Calculated properties

According to OFR2, Hf₃TaFe₄ (space group P4/mmm) has a magnetic moment of 0.0 μB per atom.

According to r2SCAN+rVV10, La₂NiSi (space group Pmc2₁) has a magnetic moment of 0.0 μB per atom.